RhCu₃Nb₄ [Pmmm] | SCAN+rVV10 | density of states within about 0.2 eV of the Fermi level: 0.746 states/eV per atom
Al₂CoFe₄ [R3̄m] | DFT (r2SCAN) | density of states within about 0.2 eV of the Fermi level: 0.570 states/eV per atom | spin polarisation near the Fermi level: -35.37 % | largest spin moment on one atom: 2.645 μB
NaCl-type BiLu, uniaxial strain ε = -1% along [001] | WC | density of states within about 0.2 eV of the Fermi level: 0.152 states/eV per atom | mean Fermi velocity: 7.640 10⁵ m/s | energy relative to the unstrained cell: 1.471 meV/atom | uniaxial stress, positive in tension: -1.579 GPa
MgTaAu6 [P4/mmm] | HISS | density of states within about 0.2 eV of the Fermi level: 0.354 states/eV per atom | shear modulus (Hill average): 35.48 GPa | Young's modulus (Hill average): 98.36 GPa | elastic constant C11: 172.1 GPa | elastic constant C12: 135.2 GPa | elastic constant C13: 127.6 GPa